Simulation summary

| Compound | Space group | Theory | Remark | Result | measured |
|---|---|---|---|---|---|
| Ni2CuGa4 | I4/mmm | SevenNet-l3i5 (machine-learned potential) | - | polycrystalline shear modulus in the Voigt-Reuss-Hill approximation 23.87 GPa; modulus of elasticity (Hill average) 67.08 GPa; second-order elastic constant C11 127.0 GPa; second-order elastic constant C12 113.4 GPa; second-order elastic constant C13 107.2 GPa; second-order elastic constant C33 157.4 GPa | - |
| YScN2 | P4mm | DFT-PBEsol | - | polycrystalline shear modulus in the Voigt-Reuss-Hill approximation 138.4 GPa; modulus of elasticity (Hill average) 331.7 GPa; second-order elastic constant C11 367.8 GPa; second-order elastic constant C12 91.37 GPa; second-order elastic constant C13 90.28 GPa; second-order elastic constant C33 370.9 GPa | - |
| Ge3C | P3m1 | PET-MAD-S 1.6 (machine-learned potential) | - | polycrystalline shear modulus in the Voigt-Reuss-Hill approximation 59.11 GPa; modulus of elasticity (Hill average) 146.9 GPa; second-order elastic constant C11 164.6 GPa; second-order elastic constant C12 49.74 GPa; second-order elastic constant C13 50.16 GPa; second-order elastic constant C33 236.7 GPa | - |
| RuSrBa2O6 | R-3 | MACE-MPA-0 (machine-learned potential) | not the ground state | polycrystalline shear modulus in the Voigt-Reuss-Hill approximation 14.92 GPa; modulus of elasticity (Hill average) 42.57 GPa; second-order elastic constant C11 130.6 GPa; second-order elastic constant C12 85.11 GPa; second-order elastic constant C13 73.62 GPa; second-order elastic constant C33 139.9 GPa | - |
| HgZn2STe2 | Imm2 | Stillinger-Weber (force field) | - | polycrystalline shear modulus in the Voigt-Reuss-Hill approximation 21.80 GPa; modulus of elasticity (Hill average) 58.54 GPa; Poisson's ratio (Hill) 0.343; aggregate compressional wave velocity VP 3.795 km/s; vt (polycrystal) 1.856 km/s; Debye temperature ΘD from the average sound velocity 206.7 K | - |
| K2CsBr3 | Immm | DFT-PBEsol | - | polycrystalline shear modulus in the Voigt-Reuss-Hill approximation 6.86 GPa; modulus of elasticity (Hill average) 17.69 GPa; relative energy vs. the P-3m1 polymorph 7.94 meV atom⁻¹; Poisson's ratio (Hill) 0.289; aggregate compressional wave velocity VP 2.693 km/s | - |
| BeHg2ZnTe4 | R3m | PET-OMat-S (machine-learned potential) | - | polycrystalline shear modulus in the Voigt-Reuss-Hill approximation 17.65 GPa; modulus of elasticity (Hill average) 46.06 GPa; second-order elastic constant C11 60.74 GPa; second-order elastic constant C12 24.96 GPa; second-order elastic constant C13 25.63 GPa; second-order elastic constant C33 83.64 GPa | - |
| ZrY2Mg3 | P4/mmm | PET-OMAD-S (machine-learned potential) | - | polycrystalline shear modulus in the Voigt-Reuss-Hill approximation 24.24 GPa; modulus of elasticity (Hill average) 62.05 GPa; second-order elastic constant C11 58.46 GPa; second-order elastic constant C12 40.51 GPa; second-order elastic constant C13 41.62 GPa; second-order elastic constant C33 58.69 GPa | - |
| Al4InP4Sb | R3m | PET-MAD-S 1.6+D3(BJ) (machine-learned potential) | - | polycrystalline shear modulus in the Voigt-Reuss-Hill approximation 36.64 GPa; modulus of elasticity (Hill average) 93.80 GPa; second-order elastic constant C11 123.3 GPa; second-order elastic constant C12 46.71 GPa; second-order elastic constant C13 38.93 GPa; second-order elastic constant C33 143.9 GPa | - |
| Zn2Cd2S3Se | Amm2 | PET-MAD-S 1.6 (machine-learned potential) | - | polycrystalline shear modulus in the Voigt-Reuss-Hill approximation 22.47 GPa; modulus of elasticity (Hill average) 60.28 GPa; Poisson's ratio (Hill) 0.342; aggregate compressional wave velocity VP 4.425 km/s; vt (polycrystal) 2.170 km/s; Debye temperature ΘD from the average sound velocity 254.8 K | - |
| Hg7Se3Te4 | R3m | Stillinger-Weber (force field) | - | polycrystalline shear modulus in the Voigt-Reuss-Hill approximation 15.82 GPa; modulus of elasticity (Hill average) 42.57 GPa; second-order elastic constant C11 69.02 GPa; second-order elastic constant C12 35.62 GPa; second-order elastic constant C13 32.92 GPa; second-order elastic constant C33 71.56 GPa | - |
| TlCuGeS4 | I-4 | PET-OMat-S (machine-learned potential) | - | polycrystalline shear modulus in the Voigt-Reuss-Hill approximation 17.61 GPa; modulus of elasticity (Hill average) 44.84 GPa; second-order elastic constant C11 47.29 GPa; second-order elastic constant C12 20.70 GPa; second-order elastic constant C13 28.80 GPa; second-order elastic constant C33 47.13 GPa | - |
| WNb2HfP4 | Pmm2 | PET-OMat-S (machine-learned potential) | - | polycrystalline shear modulus in the Voigt-Reuss-Hill approximation 97.95 GPa; modulus of elasticity (Hill average) 248.7 GPa; Poisson's ratio (Hill) 0.270; aggregate compressional wave velocity VP 6.002 km/s; vt (polycrystal) 3.370 km/s; Debye temperature ΘD from the average sound velocity 441.5 K | - |
| Ga2PdLaSi | Imm2 | PET-OMat-S (machine-learned potential) | - | polycrystalline shear modulus in the Voigt-Reuss-Hill approximation 25.71 GPa; modulus of elasticity (Hill average) 70.49 GPa; Poisson's ratio (Hill) 0.371; aggregate compressional wave velocity VP 4.200 km/s; vt (polycrystal) 1.902 km/s; Debye temperature ΘD from the average sound velocity 238.1 K | - |
| AuNiPdTi | I-4m2 | EAM (force field) | - | polycrystalline shear modulus in the Voigt-Reuss-Hill approximation 34.56 GPa; modulus of elasticity (Hill average) 95.62 GPa; second-order elastic constant C11 159.8 GPa; second-order elastic constant C12 126.5 GPa; second-order elastic constant C13 126.0 GPa; second-order elastic constant C33 154.2 GPa | - |
| Hg3MgS4 | P-43m | PET-OMAD-S (machine-learned potential) | - | polycrystalline shear modulus in the Voigt-Reuss-Hill approximation 15.63 GPa; modulus of elasticity (Hill average) 43.01 GPa; second-order elastic constant C11 68.80 GPa; second-order elastic constant C12 52.29 GPa; second-order elastic constant C44 23.92 GPa; Poisson's ratio (Hill) 0.376 | - |
| PtLaGe2Si | I4mm | SevenNet-l3i5 (machine-learned potential) | - | polycrystalline shear modulus in the Voigt-Reuss-Hill approximation 22.98 GPa; modulus of elasticity (Hill average) 64.01 GPa; second-order elastic constant C11 128.9 GPa; second-order elastic constant C12 88.49 GPa; second-order elastic constant C13 83.78 GPa; second-order elastic constant C33 124.3 GPa | - |
| Bi2SO6 | Ccce | DFT-PBEsol | - | polycrystalline shear modulus in the Voigt-Reuss-Hill approximation 43.53 GPa; modulus of elasticity (Hill average) 116.0 GPa; Poisson's ratio (Hill) 0.332; aggregate compressional wave velocity VP 4.760 km/s; vt (polycrystal) 2.389 km/s | - |
| antimony selenide | P2_1/m | PET-OMAD-S (machine-learned potential) | - | polycrystalline shear modulus in the Voigt-Reuss-Hill approximation 11.84 GPa; modulus of elasticity (Hill average) 31.01 GPa; Poisson's ratio (Hill) 0.309; aggregate compressional wave velocity VP 2.764 km/s; vt (polycrystal) 1.452 km/s; Debye temperature ΘD from the average sound velocity 158.4 K | Sb2Se3 (phase not stated): Debye temperature 240 K (80 K) |
| NiCaBN | P4/nmm | PET-OMAD-S (machine-learned potential) | - | polycrystalline shear modulus in the Voigt-Reuss-Hill approximation 81.87 GPa; modulus of elasticity (Hill average) 204.9 GPa; second-order elastic constant C11 241.3 GPa; second-order elastic constant C12 96.76 GPa; second-order elastic constant C13 76.01 GPa; second-order elastic constant C33 255.1 GPa | - |
| ThNa2P2 | P-3m1 | DFT-PBEsol | - | polycrystalline shear modulus in the Voigt-Reuss-Hill approximation 31.31 GPa; modulus of elasticity (Hill average) 77.63 GPa; second-order elastic constant C11 109.4 GPa; second-order elastic constant C12 33.05 GPa; second-order elastic constant C13 29.99 GPa | - |
| Li7O2I3 | I4/mmm | PET-OMat-S (machine-learned potential) | - | polycrystalline shear modulus in the Voigt-Reuss-Hill approximation 11.17 GPa; modulus of elasticity (Hill average) 28.09 GPa; second-order elastic constant C11 50.64 GPa; second-order elastic constant C12 18.50 GPa; second-order elastic constant C13 7.60 GPa; second-order elastic constant C33 22.83 GPa | - |
| Mg3NSb | Pm-3m | DFT (r2SCAN) | - | polycrystalline shear modulus in the Voigt-Reuss-Hill approximation 68.91 GPa; modulus of elasticity (Hill average) 163.7 GPa; second-order elastic constant C11 160.2 GPa; second-order elastic constant C12 50.89 GPa; second-order elastic constant C44 80.45 GPa; largest normal-mode wavenumber at the simulation cell's Brillouin-zone center 461.8 cm-1 | - |
| HfNi3Zn4 | I4/mmm | MACE-MPA-0 (machine-learned potential) | - | polycrystalline shear modulus in the Voigt-Reuss-Hill approximation 46.20 GPa; modulus of elasticity (Hill average) 123.7 GPa; second-order elastic constant C11 224.9 GPa; second-order elastic constant C12 52.64 GPa; second-order elastic constant C13 102.6 GPa; second-order elastic constant C33 183.2 GPa | - |